Task: estimate the r2SCAN ΔSCF on r2SCAN+rVV10 geometries result for a surface Co atom (bonded to 7 Si; 0.7 Å below the surface's top heavy atom; one of 9 alike) of CoSi2(111) (bare, Si-Co-Si termination) (remark: its lab check passed, but had no case like this; its calibration, in a metal, may not carry over).
Answer: binding energy Eb of the cobalt 2p3/2 level with respect to the Fermi energy after calibration to one experimental line 778.24 eV

Task: estimate the r2SCAN ΔSCF on r2SCAN+rVV10 geometries result for a surface Co atom (bonded to 9 Co, and to Cl and Mo of the adsorbate; 0.3 Å above the adsorbate-free surface's top heavy atom) beside the adsorbed product of the step MoO2Cl* → MoO2* + Cl* (earlier: MoO2Cl2 dissociates at its bond to Cl) on clean (0001) surface of cobalt (adsorbed at a surface density of 1.19 × 10¹⁴ per cm²) (remark: its lab check passed, but had no case like this; its calibration, in a metal, may not carry over; the product may have lower forms; about the mean of a spin-split line).
Answer: binding energy Eb of the cobalt 2p3/2 level with respect to the Fermi energy after calibration to one experimental line 778.29 eV